compound; space group; system; theory; remark; result
Ca2In; No. 189; -; DFT-HSE06; doubtful; density of states within about 0.2 eV of the Fermi energy 0.363 states/eV per atom
TiSnTaS6; No. 156; -; optB88-vdW; -; density of states within about 0.2 eV of the Fermi energy 0.323 states/eV per atom
Ca2Rh3Zn; R-3m; +2% uniaxial strain along [0001], other dimensions held; DFT-r2SCAN; -; "density of states within about 0.2 eV of the Fermi energy 0.850 states/eV per atom; elastic strain energy 3.973 meV atom⁻¹; uniaxial stress (tension positive) 3.600 GPa"
CdPtAu6; No. 139; -; DFT-PBEsol; -; density of states within about 0.2 eV of the Fermi energy 0.318 states/eV per atom